DFT results

Within HSE06 on r2SCAN+rVV10 geometries, a free-standing Hf0.5Zr0.5O2 slab (parent phase: polar orthorhombic Pca21, orientation: (001), cation layers: 6) (polar axis: c, ordering: alternate Hf and Zr planes, adsorbates: none, face labels: by as-cut polarization) (remark: not checked against measurements; the film left that phase as it relaxed, and what it became depends on the search; the k-mesh can miss a band edge) is found to have an ionisation potential at the positive polar surface of 8.02 eV, an ionization potential (IP) of the negative polar face of 8.07 eV, an electron affinity χ of the positively poled surface of 2.86 eV, a P− surface electron affinity of 2.91 eV and a theoretical E_gap (counting any surface states) of 5.16 eV.